DFT results

r2SCAN run on triclinic In1 O24 Sn7 Sr8 in #2, (110) surface plane finished: γ_surf = 1.34 J/m²
r2SCAN run on ScAg3Hg2 in P21/m, (311) surface finished: γ_surf = 0.93 J/m²